Calculated properties

Within HSE06-D3(BJ)//r2SCAN+rVV10 with a CCSD(T) cluster correction, the reaction Si-H* + BCl3 → Si-BCl2* + HCl (ligand exchange on a hydrogen-ended surface) on hydrogen-terminated Si(111) surface with one H atom bonded to each topmost Si (slab area 1.15 nm² per cell) (remark: not checked against measurements) is found to have a ΔE‡ relative to the adsorbed reactants of 1.85 eV, a ΔE$_{TS}$ (vs. separated reactants) of 1.54 eV, a reverse activation energy relative to the adsorbed products of 1.18 eV and an overall kinetic barrier (largest E$_{later}$ − E$_{earlier}$ over all pairs of states, counting desorption) of 1.85 eV.
gaseous MnCp(CO)2(NCMe) (NCMe: acetonitrile) was studied in PBE0-D3(BJ), where its minimum Mn-C distance from the central atom to a ligand equals 1.768 angstrom, its longest Mn–C coordination distance at the Mn center equals 2.155 angstrom, its Mn-N bond distance, center to ligand equals 1.901 angstrom, its q(Mn) of the central atom, IAO equals 0.62 e and its q$_{Bader}$(Mn), central atom equals 1.01 e.
A Si dangling bond (backed by three Si, a centre of the Pb family) near the interface of SiO2 on Si(001) (model 3) (0.9 Å into the Si from interface 1, total charge 0, reaction: Si• + H2 → Si-H + H) was studied in HSE06 + transition-state theory with a kT/h prefactor (remark: one path at one site in one model; the released atom ends up bonded, not free; this method missed its lab check), where its log10(k$_{forward}$ [s⁻¹]), ZPE included, at 125 °C equals 0.4, its log10(k$_{forward}$ [s⁻¹]), ZPE included, at 400 °C equals 5.8, its log10 k$_r$ (s⁻¹, ZPE-corrected, T = 125 °C) equals 7.0 and its log10 k$_r$ (s⁻¹, ZPE-corrected, T = 400 °C) equals 9.7.
gaseous Ni(PF3)2 (name: bis(trifluorophosphine)nickel) was studied in ωB97M-V without VV10//ωB97X-D3(BJ) (remark: not checked against measurements), where its mean static electronic polarizability ⟨α⟩ equals 11.7 Å³.
wurtzite AlN with Mg on 16.7% of the cation sites and Ti on 16.7% of the cation sites ((0001) film at +1% biaxial strain, one quasi-random Al32Mg8Ti8N48 cell) was studied in PBEsol (remark: not checked against measurements), where its unit-cell parameter a equals 3.225 angstrom and its unit-cell dimension along the c axis equals 4.952 angstrom.
The etch step (*N)SiF3 + PF5(g) → *N(PF4) + SiF4(g) (PF5 breaking the last Si-N back bond; once the site has reacted with 2 HF; the site also has a dative bond) on β-Si$_3$N$_4$(0001) surface with 6.0 NH$_2$ and 6.0 NH groups per nm² (1.50 nm^2 surface supercell) was studied in rev-vdW-DF2//r2SCAN+rVV10 (remark: not checked against measurements; other bonds change too; the reference surface relaxed to a lower form), where its ΔE$_r$ from isolated reactants to desorbed products equals -0.10 eV.
Within r2SCAN ΔSCF, an O atom (neighbours Ga at 2.10 Å (which has 4 O), In at 2.13 Å (5 O), In at 2.13 Å (6 O), In at 2.19 Å (6 O); 3.84 Å from the defect) at interstitial H (charge -1; as H on metal; nearest metals Ga at 1.7 Å, Zn at 1.8 Å, Zn at 2.1 Å, Zn at 3.3 Å and Ga at 3.7 Å) in low-density amorphous InGaZnO$_4$ (5.53 g/cm³) (remark: not checked against measurements; a learned potential made the glass; usually not the lowest form at this charge; includes a lasting rearrangement of the glass; without the cell's charged background, about 0.2 eV higher per unit of positive charge) is found to have a XPS chemical shift ΔE$_b$ of the O 1s level relative to its mean in the defect-free film of -0.19 eV.
an unsupported (001) nanosheet comprising 3 cationic layers of m-ZrO$_2$ (P21/c) (unpassivated) was studied in r2SCAN+rVV10 (remark: not checked against measurements; it may have no barrier to the lower form; only metastable; the k-mesh can miss a band edge), where its ionization energy (IE) on the side with the higher vacuum energy equals 7.31 eV, its ionisation potential referenced to the lower of the two faces' vacuum levels equals 7.08 eV, its electron affinity E$_{ea}$ of the termination with the higher vacuum energy equals 3.38 eV, its E$_{vac}$ − E$_{CBM}$ on the side where the vacuum level is lower equals 3.15 eV and its calculated band gap (counting any surface states) equals 3.93 eV.
Within PBE0-D3(BJ), the gas-phase reaction Zn(acac)2 + NH3 → Zn(NH2)(acac) + Hacac (acac: acetylacetonato) (remark: not checked against measurements) is found to have a ΔH$_{rxn}$ at 298 K of 107.6 kJ/mol and an entropy change of the reaction at 298 K and 1 bar of 60 J/(mol K).
The etch step (*Ge)SiCl3 → *GeCl + SiCl2(g) (SiCl2 leaving; once the site has reacted with 2 Cl2) on Cl-terminated Si$_{0.5}$Ge$_{0.5}$(100)-(2×1) with one Cl per dimer atom (at the Si that starts bonded to Cl at 2.07, Cl at 2.07, Cl at 2.08, Cl at 2.69 and Ge at 2.55 Å, whose 2.07 Å bond breaks, whose 2.55 Å bond breaks, 1.22 nm² cell) was studied in HSE06-D3(BJ)//r2SCAN+rVV10 with a ωB97M-V cluster correction (remark: not checked against measurements; includes the strain of a crowded layer; may include the relief of strain in an etched pit; one random arrangement of the alloy; other bonds change too), where its reaction energy (to the adsorbed products, before desorption) equals 0.97 eV.
Within r2SCAN, interstitially incorporated Be in amorphous Ti$_{42}$C$_{17}$N$_{41}$ (geometry-optimized from the largest cavities, site average) (remark: this method missed its lab check; a learned potential made the glass; other atoms move most in some hops; some hops end in hardly any well; some hops don't start from their lowest state; single hops understate the barrier to diffusion) is found to have an E$_m$ of the easiest single hop of 0.64 eV and a solution energy at the saddle point of the lowest-barrier hop, relative to bulk Be of 0.08 eV.
Within optB88-vdW//r2SCAN+rVV10, methoxo(methyl)bis(methylcyclopentadienyl)hafnium adsorbed on a full inhibitor layer of (dimethylamino)trimethylsilane (bound by SiMe3(NMe2) + H* → SiC3H9* + C2H7N; 2.5 per nm²) on a-HfO$_2$ slab with 6.7 surface OH per nm² (simulation cell cross-section 1.19 nm²) (remark: not checked against measurements; includes a rearrangement of the surface; one patch of a glass that a learned potential made) is found to have a molecular adsorption energy, E(surface + molecule) − E(surface) − E(molecule) of -1.09 eV.